DFT results

| compound | symmetry | system | method | result |
|---|---|---|---|---|
| Ga3Al4NAs6 | No. 160 | - | PET-OMAD-S+D3(BJ) (machine-learned potential) | polycrystalline shear modulus in the Voigt-Reuss-Hill approximation 23.69 GPa; polycrystalline Young's modulus (Hill) 64.55 GPa; stiffness matrix element C11 104.9 GPa; stiffness matrix element C12 79.24 GPa; stiffness matrix element C13 43.98 GPa; stiffness matrix element C33 162.3 GPa |
| CuRu | No. 221 | with the lattice vectors of TiRu | PET-OMat-S (machine-learned potential) | polycrystalline shear modulus in the Voigt-Reuss-Hill approximation 33.60 GPa; polycrystalline Young's modulus (Hill) 90.79 GPa; stiffness matrix element C11 104.6 GPa; stiffness matrix element C12 100.1 GPa; stiffness matrix element C44 101.6 GPa; Hill-averaged Poisson ratio 0.351 |